HSE06 on r2SCAN geometries run on amorphous InGaZnO4 (cooled at 270 K/ps), O atom (bonded to 3 In and 1 Zn; 2.57 Å from the defect) at interstitial H (charge -1; as H on metal; nearest metals Ga at 1.5 Å, Zn at 2.5 Å, In at 2.6 Å, Zn at 2.9 Å and In at 3.3 Å) (remark: such values missed their lab check; a learned potential made the glass; usually not the lowest form at this charge; the sign means little, as η is near 1) finished: C_Q(¹⁷O) = -2.88 MHz
hybrid DFT (HSE06) run on w-Al0.75Sc0.25N with Ca at 6.25% of the metal sites and charge-balancing vacancies at 2.08% of the N sites, stress-free, Al33Sc12Ca3N47 SQS supercell, one configuration (remark: the same calculation in r2SCAN+rVV10 missed its lab check) finished: electromechanical coupling coefficient k_t² = 23.4 %